DFT results

compound; symmetry; theory; formation energy per atom [eV/atom]
K₂ZnZrO₄; No. 216; DFT (PBE); -2.00